B2 F2 H8 Hf1 in I4̄ by r2SCAN+rVV10 → formation enthalpy -0.87 eV/atom
Rh1 S6 Sc3 in C2/c by r2SCAN+rVV10 → total magnetic moment per atom 0.00 Bohr magnetons per atom
B4 Co19 Si8 in C2 by r2SCAN → volume per atom 9.9 Å^3/atom
Ca1 Ge1 Lu2 Rh2 Si2(041) surface in Cmc2₁ by r2SCAN → γ_surf 1.25 J/m²
As2 Na2 Ti1 in Ibam by r2SCAN+rVV10 → volumetric mass density 3.21 g/cm^3, energy relative to the most stable decomposition products 78 meV per atom, cohesive energy (E_coh) 3.36 eV/atom
Al in I4̄3m by r2SCAN → volumetric mass density 2.73 g/cm^3, energy relative to the most stable decomposition products 74 meV per atom, cohesive energy (E_coh) 3.52 eV/atom, DOS(E_F) 0.35 per eV per atom [observed: Al (Fm-3m): density = 2.7 g/cm³ (cast); Al (fcc, Fm-3m): cohesive energy = 324 kJ/mol (0 K)]
SrPrAlO4 in I4mm by r2SCAN → formation enthalpy -3.41 eV/atom
TlIn2AlS4 in C2/c by HSE06 → volume per atom 27.9 Å^3/atom
IrZn in C2/m, no spin by r2SCAN → volume per atom 13.9 Å^3/atom
Ge1 Sc2 Te4 in R3̄m by HSE06 → calculated band gap 1.23 eV
Sc2Pd6B in R-3m by r2SCAN → K_0 166 GPa
Hf6N2Po in C2221 by PBEsol → volumetric mass density 13.69 g/cm^3, energy relative to the most stable decomposition products 68 meV per atom, DOS(E_F) 0.54 per eV per atom
SmRuGe in I4/mmm by r2SCAN (remark: 4f moments left out) → total magnetic moment per atom 0.00 Bohr magnetons per atom
H1 Hf20 K1 Te8 in Pm by r2SCAN+rVV10 → K_0 39 GPa
Al1 Cd1 S1 Sb1 in R3m by DD-RSH-CAM with spin-orbit coupling → calculated band gap 1.05 eV
Hf1 Te4(001) surface in P4/nbm by r2SCAN+rVV10 → γ_surf 0.15 J/m²
Bi2 Ge2 S5 in P3̄m1 by vdW-DF3-opt2 → formation enthalpy -0.35 eV/atom
H2 K1 S3 in P1̄ by r2SCAN+rVV10 → hole polaron level above the VBM 1.66 eV, hole self-trapping energy 0.75 eV
Cr8 K1 P8 Sr5 in Amm2 by r2SCAN+rVV10 → exfoliation energy 37.0 meV/Å², exfoliation energy without dispersion correction 27.8 meV/Å²
O9 Sc1 Ta3 in Pmc2₁ by r2SCAN → modulus of rigidity 82 GPa, modulus of elasticity in tension 202 GPa
As14 Ga5 Rb3 in P23 by r2SCAN+rVV10 → volumetric mass density 4.99 g/cm^3, energy relative to the most stable decomposition products 191 meV per atom, cohesive energy (E_coh) 2.97 eV/atom
Ba5 La1 P32 Th25 in P2/m by PBEsol → formation enthalpy -1.44 eV/atom
GaVO4 in P3121 by r2SCAN → modulus of rigidity 15 GPa, modulus of elasticity in tension 34 GPa
2H-SnS2 in P-3m1 by r2SCAN+rVV10 → volume per atom 23.1 Å^3/atom
Al5 Ni4 in I4/mmm by r2SCAN → formation enthalpy -0.59 eV/atom
S14 Sr1 Zn13 in P3 by r2SCANh → formation enthalpy -1.08 eV/atom
Al2 O6 U1 in P3̄1m by r2SCANh → volume per atom 10.3 Å^3/atom
Ag2 Ba1 Ge1 S3 Se1 in Cm by r2SCAN → calculated band gap 0.87 eV
Ir2 O12 S3(101) surface in P2₁/c by r2SCAN (remark: may be polar) → γ_surf 1.06 J/m²
Ge1 O12 Sr4 Ti3 in P4/mnc by r2SCAN → K_0 189 GPa
Ba1 Cd1 Te2 in I4/mcm by r2SCAN+rVV10 → total magnetic moment per atom 0.00 Bohr magnetons per atom
NbIn4 in Im-3m, (321) surface by r2SCAN → γ_surf 0.91 J/m²